Computed values

## iridium (Ir) (Fm-3m), F randomly substituted for Ir, 2.9 defects per 100 lattice sites, static lattice, directionally averaged
PBEsol + Kubo-Greenwood results
remark: many defects may have changed form on relaxing; not fully relaxed
residual resistivity ρ_0: 14.4 micro-ohm cm
residual resistivity per unit defect concentration: 5.0 μΩ cm per % of sites

## nickel monoaluminide (NiAl) (Pm-3m), Rh randomly substituted for Ni, Ni-site fraction 24%, overall site fraction 11.8/100, no phonons, direction-averaged
LDA + Kubo-Greenwood on PBEsol geometries results
residual resistivity ρ_0: 21.8 micro-ohm cm
residual resistivity per unit defect concentration: 1.8 μΩ cm per % of sites

## titanium disilicide (TiSi2) (Fddd), Zn randomly substituted for Si, Si-site fraction 4%, overall site fraction 2.9/100, no phonons, direction-averaged
LDA + Kubo-Greenwood on PBEsol geometries results
residual resistivity ρ_0: 20.1 micro-ohm cm
residual resistivity per unit defect concentration: 7.0 μΩ cm per % of sites

## ruthenium (Ru) (P6_3/mmc), Mg randomly substituted for Ru, 12.0 defects per 100 lattice sites, static lattice, directionally averaged
LDA + Kubo-Greenwood on PBEsol geometries results
residual resistivity ρ_0: 64.8 micro-ohm cm
residual resistivity per unit defect concentration: 5.4 μΩ cm per % of sites